With G0W0@ωB97X-D3(BJ)//ωB97X-D3(BJ), we obtain for gaseous GaCl2(Me-amd) (name: dichloro(N,N'-dimethylacetamidinato)gallium) (remark: not checked against measurements) a vertical ionization energy from occupied level 20 (counted from the HOMO, degenerate levels as one) of 23.8 eV, a vertical ionization energy from occupied level 21 (counted from the HOMO, degenerate levels as one) of 24.4 eV, a vertical ionization energy from occupied level 22 (counted from the HOMO, degenerate levels as one) of 24.4 eV, a vertical ionization energy from occupied level 23 (counted from the HOMO, degenerate levels as one) of 26.4 eV, a vertical ionization energy from occupied level 24 (counted from the HOMO, degenerate levels as one) of 26.5 eV and a vertical ionization energy from occupied level 25 (counted from the HOMO, degenerate levels as one) of 27.6 eV. Calculations on gaseous Zn(NEtMe)2 (name: bis(ethylmethylamido)zinc) with G0W0@ωB97X-D3(BJ)//ωB97X-D3(BJ) (remark: not checked against measurements) yield a vertical ionization energy from occupied level 20 (counted from the HOMO, degenerate levels as one) of 27.0 eV. Calculations on gaseous Zn(OH)(hfac) (name: (hexafluoroacetylacetonato)(hydroxo)zinc) with G0W0@ωB97X-D3(BJ)//ωB97X-D3(BJ) (remark: not checked against measurements) yield a vertical ionization energy from occupied level 20 (counted from the HOMO, degenerate levels as one) of 18.8 eV, a vertical ionization energy from occupied level 21 (counted from the HOMO, degenerate levels as one) of 19.2 eV, a vertical ionization energy from occupied level 22 (counted from the HOMO, degenerate levels as one) of 19.4 eV, a vertical ionization energy from occupied level 23 (counted from the HOMO, degenerate levels as one) of 20.9 eV, a vertical ionization energy from occupied level 24 (counted from the HOMO, degenerate levels as one) of 21.6 eV and a vertical ionization energy from occupied level 25 (counted from the HOMO, degenerate levels as one) of 22.6 eV.